DFT results

crystal & case & theory & remark & result \\
\hline
reaction SiH3Cl* → SiH3* + Cl* on Si-terminated NiSi2(111) precovered with 3.3 (EtCp) per nm² & simulation cell of 1.54 nm² in the surface plane & harmonic transition-state theory on RPBE//rev-vdW-DF2 & the layer has a lower arrangement that the search missed; the barrier may be too high, as the path starts above the reactants' lowest state; the surface itself rearranges; the search may have missed a lower arrangement of the layer; the reactant is unbound in this method, so this means little & log10 of the forward rate coefficient in s⁻¹ at 200 °C -8.3; log10 of the forward rate coefficient in s⁻¹ at 300 °C -4.9; log10 of the forward rate coefficient in s⁻¹ at 400 °C -2.4 \\
decomposition of adsorbed CNH2 to adsorbed NH2 and adsorbed atomic carbon on Al/Co-terminated CoAl(110) & - & harmonic transition-state theory on RPBE//rev-vdW-DF2 & - & log10 of the forward rate coefficient in s⁻¹ at 200 °C -3.4; log10 of the forward rate coefficient in s⁻¹ at 300 °C -0.5; log10 of the forward rate coefficient in s⁻¹ at 400 °C 1.5; lg(k_rev/s⁻¹) at 300 °C, site-normalised, unit coverages 5.4 \\
reaction Ti(CH3NCH2)* → Ti* + CH3NCH2* on Si-terminated C54-TiSi2(111) & - & harmonic transition-state theory on RPBE//rev-vdW-DF2 & the saddle has no imaginary mode on a rigid slab; an earlier saddle may be higher & log10 of the forward rate coefficient in s⁻¹ at 200 °C 1.5; log10 of the forward rate coefficient in s⁻¹ at 300 °C 3.4; log10 of the forward rate coefficient in s⁻¹ at 400 °C 4.6; lg(k_rev/s⁻¹) at 300 °C, site-normalised, unit coverages 8.4 \\
splitting of surface-bound BH2OCH(CH2N(CH3)2)(CH3) into surface-bound BHOCH(CH2N(CH3)2)(CH3) and one hydrogen adatom on the (111) face of nickel & - & harmonic transition-state theory on RPBE//rev-vdW-DF2 & - & log10 of the forward rate coefficient in s⁻¹ at 200 °C 13.0; log10 of the forward rate coefficient in s⁻¹ at 300 °C 13.1; log10 of the forward rate coefficient in s⁻¹ at 400 °C 13.1; lg(k_rev/s⁻¹) at 300 °C, site-normalised, unit coverages 9.2; log10 of the reactive sticking coefficient at 300 °C -4.4 \\
CH3CO(ads) → CH3C(ads) + O(ads) on the Pt(111) surface & - & harmonic transition-state theory on optB88-vdW//rev-vdW-DF2 & the same calculation in rev-vdW-DF2 missed its lab check on barriers & log10 of the forward rate coefficient in s⁻¹ at 200 °C -9.6; log10 of the forward rate coefficient in s⁻¹ at 300 °C -5.8; log10 of the forward rate coefficient in s⁻¹ at 400 °C -3.1; lg(k_rev/s⁻¹) at 300 °C, site-normalised, unit coverages -1.8 \\
the reaction cyclo[CH(SiCl3)CHCHCHCH]* → (Cp)* + SiCl3* on Si-terminated tetragonal MoSi2(112) & - & harmonic transition-state theory on r²SCAN+rVV10//rev-vdW-DF2 & the same calculation in rev-vdW-DF2 missed its lab check on barriers; the saddle is mainly another motion than the bond's breaking & log10 of the forward rate coefficient in s⁻¹ at 200 °C -5.7; log10 of the forward rate coefficient in s⁻¹ at 300 °C -2.3; log10 of the forward rate coefficient in s⁻¹ at 400 °C 0.1; log10 of the reactive sticking coefficient at 300 °C -4.3 \\
AlHBr* → AlBr* + H* on Al/Sc-terminated Al3Sc(111) & - & harmonic transition-state theory on optB88-vdW//rev-vdW-DF2 & the same calculation in rev-vdW-DF2 missed its lab check on barriers & log10 of the forward rate coefficient in s⁻¹ at 200 °C 8.8; log10 of the forward rate coefficient in s⁻¹ at 300 °C 9.6; log10 of the forward rate coefficient in s⁻¹ at 400 °C 10.1; lg(k_rev/s⁻¹) at 300 °C, site-normalised, unit coverages 8.6 \\
the reaction N2H4* → NH2NH* + H* on Ru(0001) precovered with 0.6 cymene per nm² & 1.59 nm² cell, cymene: p-cymene & harmonic transition-state theory on optB88-vdW//rev-vdW-DF2 & the same calculation in rev-vdW-DF2 missed its lab check on clean surfaces' barriers & log10 of the forward rate coefficient in s⁻¹ at 200 °C 6.4; log10 of the forward rate coefficient in s⁻¹ at 300 °C 7.6; log10 of the forward rate coefficient in s⁻¹ at 400 °C 8.5; lg(k_rev/s⁻¹) at 300 °C, site-normalised, unit coverages 0.5 \\
dissociation of adsorbed SiClF into SiF* and Cl* on Si-terminated NbSi2(10-12) & - & harmonic transition-state theory on r²SCAN+rVV10//rev-vdW-DF2 & the same calculation in rev-vdW-DF2 missed its lab check on barriers & log10 of the forward rate coefficient in s⁻¹ at 200 °C 9.5; log10 of the forward rate coefficient in s⁻¹ at 300 °C 10.0; log10 of the forward rate coefficient in s⁻¹ at 400 °C 10.4; lg(k_rev/s⁻¹) at 300 °C, site-normalised, unit coverages 3.2 \\
the reaction BHBr* → BH* + Br* on Mo(321) & - & harmonic transition-state theory on rev-vdW-DF2 & this method missed its lab check on barriers & log10 of the forward rate coefficient in s⁻¹ at 200 °C 11.5; log10 of the forward rate coefficient in s⁻¹ at 300 °C 11.6; log10 of the forward rate coefficient in s⁻¹ at 400 °C 11.8; lg(k_rev/s⁻¹) at 300 °C, site-normalised, unit coverages -2.8 \\
the reaction CNH2* → NH2* + C* on Al-terminated γ-TiAl(110) & - & harmonic transition-state theory on RPBE//rev-vdW-DF2 & - & log10 of the forward rate coefficient in s⁻¹ at 200 °C 7.0; log10 of the forward rate coefficient in s⁻¹ at 300 °C 8.1; log10 of the forward rate coefficient in s⁻¹ at 400 °C 8.9; lg(k_rev/s⁻¹) at 300 °C, site-normalised, unit coverages 1.9 \\
AlClI2* → AlClI* + I* on Al/Ir-terminated IrAl(110) & - & harmonic transition-state theory on optB88-vdW//rev-vdW-DF2 & the same calculation in rev-vdW-DF2 missed its lab check on barriers & log10 of the forward rate coefficient in s⁻¹ at 200 °C 11.9; log10 of the forward rate coefficient in s⁻¹ at 300 °C 11.9; log10 of the forward rate coefficient in s⁻¹ at 400 °C 12.0; lg(k_rev/s⁻¹) at 300 °C, site-normalised, unit coverages 12.1; log10 of the reactive sticking coefficient at 300 °C 0.0 \\
loss of a C atom from CC(CF3)O* to the Rh(211) surface, leaving CF3CO* + C* & - & harmonic transition-state theory on RPBE//rev-vdW-DF2 & - & log10 of the forward rate coefficient in s⁻¹ at 200 °C 3.0; log10 of the forward rate coefficient in s⁻¹ at 300 °C 4.8; log10 of the forward rate coefficient in s⁻¹ at 400 °C 6.1; lg(k_rev/s⁻¹) at 300 °C, site-normalised, unit coverages 2.5 \\
reaction Mo(N(CH3)2)3N* → Mo(N(CH3)2)3* + N* on Mo/N-terminated β-Mo2N(001) & - & harmonic transition-state theory on RPBE//rev-vdW-DF2 & no saddle, as the path falls straight to the products & log10 of the forward rate coefficient in s⁻¹ at 200 °C 2.3; log10 of the forward rate coefficient in s⁻¹ at 300 °C 4.1; log10 of the forward rate coefficient in s⁻¹ at 400 °C 5.4; lg(k_rev/s⁻¹) at 300 °C, site-normalised, unit coverages 3.7 \\
elementary step SiI* → I* + Si* on the Si-terminated Mo3Si(110) slab & - & harmonic transition-state theory on rev-vdW-DF2 & this method missed its lab check on barriers; the saddle has no imaginary mode on a rigid slab; the saddle is mainly another motion than the bond's breaking & log10 of the forward rate coefficient in s⁻¹ at 200 °C 10.8; log10 of the forward rate coefficient in s⁻¹ at 300 °C 11.1; log10 of the forward rate coefficient in s⁻¹ at 400 °C 11.3; lg(k_rev/s⁻¹) at 300 °C, site-normalised, unit coverages 7.1 \\
the reaction NiCp2* → Ni(cyclo[CCHCHCHCH])(Cp)* + H* on Ni/Si-terminated NiSi(111) precovered with 1.3 (Cp) per nm² & 1.54 nm² cell & harmonic transition-state theory on RPBE//rev-vdW-DF2 & may be too fast, as any rise to the separated fragments isn't counted & log10 of the forward rate coefficient in s⁻¹ at 200 °C 5.4; log10 of the forward rate coefficient in s⁻¹ at 300 °C 6.9; log10 of the forward rate coefficient in s⁻¹ at 400 °C 8.0 \\
CH3CNCH3(ads) → CH3NCCH2(ads) + H(ads) on the Cu(111) surface & - & harmonic transition-state theory on rev-vdW-DF2 & this method missed its lab check on barriers & log10 of the forward rate coefficient in s⁻¹ at 200 °C -2.2; log10 of the forward rate coefficient in s⁻¹ at 300 °C 0.3; log10 of the forward rate coefficient in s⁻¹ at 400 °C 2.0; lg(k_rev/s⁻¹) at 300 °C, site-normalised, unit coverages 7.3 \\
reaction Al(N(CH3)2)2(Cp)* → Al(N(CH3)2)(Cp)* + N(CH3)2* on Al-terminated Al3Ta(110) & - & harmonic transition-state theory on r²SCAN+rVV10//rev-vdW-DF2 & the same calculation in rev-vdW-DF2 missed its lab check on barriers & log10 of the forward rate coefficient in s⁻¹ at 200 °C 6.6; log10 of the forward rate coefficient in s⁻¹ at 300 °C 7.8; log10 of the forward rate coefficient in s⁻¹ at 400 °C 8.6; lg(k_rev/s⁻¹) at 300 °C, site-normalised, unit coverages 6.4; log10 of the reactive sticking coefficient at 300 °C 0.0 \\
CH3NC(CH2)NCH3(ads) → CH3NCNCH3(ads) + CH2(ads) on CoSi2(111) with Si termination & - & harmonic transition-state theory on optB88-vdW//rev-vdW-DF2 & the same calculation in rev-vdW-DF2 missed its lab check on barriers; no saddle, as the path falls straight to the products & log10 of the forward rate coefficient in s⁻¹ at 200 °C 2.2; log10 of the forward rate coefficient in s⁻¹ at 300 °C 4.4; log10 of the forward rate coefficient in s⁻¹ at 400 °C 5.9; lg(k_rev/s⁻¹) at 300 °C, site-normalised, unit coverages 3.7 \\
reaction H2* + Cl* → HCl* + H* on Al-terminated θ-CuAl2(001) precovered with 9.6 Cl per nm² & simulation cell of 1.46 nm² in the surface plane & harmonic transition-state theory on optB88-vdW//rev-vdW-DF2 & the same calculation in rev-vdW-DF2 missed its lab check on clean surfaces' barriers; the surface itself rearranges; an adsorbed state may be short-lived; the layer has a lower arrangement that the search missed; the barrier may be too high, as the path starts above the reactants' lowest state; may include a further rebuilding of the surface & log10 of the forward rate constant in s⁻¹ at 200 °C, per site at unit coverages -7.5; log10 of the forward rate constant in s⁻¹ at 300 °C, per site at unit coverages -4.5; log10 of the forward rate constant in s⁻¹ at 400 °C, per site at unit coverages -2.5 \\
surface reaction SiH(CH3)2_ads → SiHCH3_ads + CH3_ads over W(110) & - & harmonic transition-state theory on optB88-vdW//rev-vdW-DF2 & the same calculation in rev-vdW-DF2 missed its lab check on barriers & log10 of the forward rate coefficient in s⁻¹ at 200 °C 9.5; log10 of the forward rate coefficient in s⁻¹ at 300 °C 10.1; log10 of the forward rate coefficient in s⁻¹ at 400 °C 10.5; lg(k_rev/s⁻¹) at 300 °C, site-normalised, unit coverages 3.6 \\
CH3C(O)NCH(ads) → CH3C(O)NC(ads) + H(ads) on the Ir(111) surface & - & harmonic transition-state theory on optB88-vdW//rev-vdW-DF2 & the same calculation in rev-vdW-DF2 missed its lab check on barriers; no saddle, as the path falls straight to the products & log10 of the forward rate coefficient in s⁻¹ at 200 °C 8.0; log10 of the forward rate coefficient in s⁻¹ at 300 °C 8.9; log10 of the forward rate coefficient in s⁻¹ at 400 °C 9.5; lg(k_rev/s⁻¹) at 300 °C, site-normalised, unit coverages 4.8 \\
reaction TiNCl* + H* → TiN* + HCl* on N/Ti-terminated TiN(100) & - & harmonic transition-state theory on RPBE//rev-vdW-DF2 & freeing the products takes more than this barrier; a lower minimum lies just before the saddle; only an estimate, as no saddle converged; a reactant or product has no intact minimum & log10 of the forward rate constant in s⁻¹ at 200 °C, per site at unit coverages -8.8; log10 of the forward rate constant in s⁻¹ at 300 °C, per site at unit coverages -4.8; log10 of the forward rate constant in s⁻¹ at 400 °C, per site at unit coverages -2.0 \\
the reaction Al(Me-amd)* → Al* + Me-amd* on Al-terminated RuAl(100) & Me-amd: N,N'-dimethylacetamidinate & harmonic transition-state theory on RPBE//rev-vdW-DF2 & - & log10 of the forward rate coefficient in s⁻¹ at 200 °C 13.0; log10 of the forward rate coefficient in s⁻¹ at 300 °C 13.1; log10 of the forward rate coefficient in s⁻¹ at 400 °C 13.1; lg(k_rev/s⁻¹) at 300 °C, site-normalised, unit coverages 6.5 \\
reaction Co(acac)* + O* → Co(CH3C(O)CHC(CH2)O)* + OH* on Co(0001) & acac: acetylacetonate & harmonic transition-state theory on r²SCAN+rVV10//rev-vdW-DF2 & the same calculation in rev-vdW-DF2 missed its lab check on barriers; the barrier may be too low, as DFT didn't follow the whole path & log10 of the forward rate constant in s⁻¹ at 200 °C, per site at unit coverages 4.0; log10 of the forward rate constant in s⁻¹ at 300 °C, per site at unit coverages 5.5; log10 of the forward rate constant in s⁻¹ at 400 °C, per site at unit coverages 6.6; lg(k_rev/s⁻¹) at 300 °C, site-normalised, unit coverages 2.4 \\
SiN dissociation step on Co/Si-terminated CoSi(100) (SiN(a) → N(a) + Si(a)) & - & harmonic transition-state theory on optB88-vdW//rev-vdW-DF2 & the same calculation in rev-vdW-DF2 missed its lab check on barriers; the saddle has no imaginary mode on a rigid slab & log10 of the forward rate coefficient in s⁻¹ at 200 °C 3.1; log10 of the forward rate coefficient in s⁻¹ at 300 °C 4.8; log10 of the forward rate coefficient in s⁻¹ at 400 °C 6.0; lg(k_rev/s⁻¹) at 300 °C, site-normalised, unit coverages 9.1 \\
the reaction Al(C2H5)2* + RhCl(PF3)2* → Al(C2H5)2Cl* + Rh(PF3)2* on Al/Rh-terminated RhAl(110) & - & harmonic transition-state theory on optB88-vdW//rev-vdW-DF2 & the same calculation in rev-vdW-DF2 missed its lab check on barriers; only an estimate, as no saddle converged & log10 of the forward rate constant in s⁻¹ at 200 °C, per site at unit coverages 11.1; log10 of the forward rate constant in s⁻¹ at 300 °C, per site at unit coverages 11.4; log10 of the forward rate constant in s⁻¹ at 400 °C, per site at unit coverages 11.6; lg(k_rev/s⁻¹) at 300 °C, site-normalised, unit coverages 3.4 \\
CH3N* decomposition to CH3* + N* on the N termination of ε-TaN(10-11) & - & harmonic transition-state theory on optB88-vdW//rev-vdW-DF2 & the same calculation in rev-vdW-DF2 missed its lab check on barriers & log10 of the forward rate coefficient in s⁻¹ at 200 °C -2.1; log10 of the forward rate coefficient in s⁻¹ at 300 °C 0.6; log10 of the forward rate coefficient in s⁻¹ at 400 °C 2.5; lg(k_rev/s⁻¹) at 300 °C, site-normalised, unit coverages -3.6 \\
reaction SiHCl* → SiH* + Cl* on Si-terminated ZrSi2(021) (axes c < a < b) & - & harmonic transition-state theory on optB88-vdW//rev-vdW-DF2 & the same calculation in rev-vdW-DF2 missed its lab check on barriers & log10 of the forward rate coefficient in s⁻¹ at 200 °C 8.5; log10 of the forward rate coefficient in s⁻¹ at 300 °C 9.2; log10 of the forward rate coefficient in s⁻¹ at 400 °C 9.7; lg(k_rev/s⁻¹) at 300 °C, site-normalised, unit coverages 2.9 \\
the reaction Si2H6* + Cl* → SiH3SiH2* + HCl* on Si-terminated IrSi(011) (axes b < a < c) & - & harmonic transition-state theory on rev-vdW-DF2 & this method missed its lab check on barriers & log10 of the forward rate constant in s⁻¹ at 200 °C, per site at unit coverages 0.0; log10 of the forward rate constant in s⁻¹ at 300 °C, per site at unit coverages 2.2; log10 of the forward rate constant in s⁻¹ at 400 °C, per site at unit coverages 3.7 \\
the reaction C2H6* → C2H5* + H* on Ni-terminated δ-Ni2Si(100) (axes b < a < c) & - & harmonic transition-state theory on r²SCAN+rVV10//rev-vdW-DF2 & the same calculation in rev-vdW-DF2 missed its lab check on barriers & log10 of the forward rate coefficient in s⁻¹ at 200 °C 5.3; log10 of the forward rate coefficient in s⁻¹ at 300 °C 6.5; log10 of the forward rate coefficient in s⁻¹ at 400 °C 7.4; lg(k_rev/s⁻¹) at 300 °C, site-normalised, unit coverages 8.7; log10 of the reactive sticking coefficient at 300 °C -4.1 \\
*Hf(NH3) → *Hf + *NH3 on HfN(100), Hf/N-terminated & - & harmonic transition-state theory on r²SCAN+rVV10//rev-vdW-DF2 & the same calculation in rev-vdW-DF2 missed its lab check on barriers; the program warned about an electronic state & log10 of the forward rate coefficient in s⁻¹ at 200 °C 5.2; log10 of the forward rate coefficient in s⁻¹ at 300 °C 6.4; log10 of the forward rate coefficient in s⁻¹ at 400 °C 7.2; lg(k_rev/s⁻¹) at 300 °C, site-normalised, unit coverages 7.5 \\